According to DFT (r2SCAN), triclinic K4InO3 in P-1, no. 2 has a volume of 21 Å³ per atom.

According to DFT (r2SCAN), NaTl4F12 in I4/mmm has a volume of 18 Å³ per atom.

According to DFT (r2SCAN), AgBiSeF2 in Cmcm has a volume of 22 Å³ per atom.

At the DFT (r2SCAN) level, VMnIrAl in F-43m shows a volume of 13 Å³ per atom.